DFT results

orthorhombic SrSi2O5 (Cmce) was studied in r²SCAN, where its phonon cutoff frequency equals 1124 cm-1, its phonon band centre equals 486 cm-1, its θD (from mean phonon frequency) equals 932 K, its widest gap in the phonon density of states equals 42 cm-1, its E_ZPE equals 90.4 meV/atom and its specific heat capacity at constant volume cV (T = 298 K) equals 0.575 J g⁻¹ K⁻¹. Within r²SCAN, cubic AuIn2 (Fm-3m) is found to have a phonon cutoff frequency of 148 cm-1, a phonon band centre of 95 cm-1, a θD (from mean phonon frequency) of 182 K, a widest gap in the phonon density of states of 0 cm-1, an E_ZPE of 17.6 meV/atom and a specific heat capacity at constant volume cV (T = 298 K) of 0.172 J g⁻¹ K⁻¹. In the lab, AuIn2 (Fm-3m) shows a Debye temperature of 187 K. Within r²SCAN, rhombohedral Mg2Sc3CrS8 (R-3m) is found to have a phonon cutoff frequency of 415 cm-1, a highest LO phonon frequency at Γ of 415 cm-1, a phonon band centre of 237 cm-1, a θD (from mean phonon frequency) of 454 K, a widest gap in the phonon density of states of 0 cm-1 and an E_ZPE of 44.0 meV/atom. Within r²SCAN+U, Co5SbO8 (C2/c) (remark: may be too low, without LO-TO splitting) is found to have a phonon cutoff frequency of 676 cm-1.